Calculated properties

At the HSE06-D3(BJ)//r²SCAN+rVV10 with a CCSD(T) cluster correction level, the etch step (*O)SiCl3 + HF(g) → *OH + SiCl3F(g) (HF breaking the last Si-O back bond; once the site has reacted with 2 HCl) on (101)-oriented SiO2 in the alpha-cristobalite phase with 4.9 surface Cl atoms per nm² (periodic slab with a lateral area of 1.63 nm²) (remark: not checked against measurements) shows a reactant adsorption energy (negative if bound) of -0.21 eV, a ΔE (separated reactants → separated products) of 0.09 eV, a reaction energy from separated reactants to adsorbed products of -0.34 eV and an E_des of the gaseous product of 0.43 eV.

According to r²SCAN+rVV10, the reaction O-H* + Ta(NMe2)5 → O-Ta(NMe2)4* + HNMe2 (first ligand exchange) on OH-functionalized Si(100)-(2×1) with one OH/H pair on each dimer, identically oriented throughout the row (periodic cell with a 1.18 nm² cross section) (remark: not checked against measurements) has a reactant adsorption energy (negative if bound) of -0.99 eV, a ΔE_rxn (separated reactants → separated products) of -1.35 eV, an energy of the separated products relative to the separated reactants for the best site identified of -1.67 eV, a reaction energy from isolated reactants to adsorbed products (before desorption) of -2.39 eV and an energy required to desorb the gaseous product of 1.04 eV.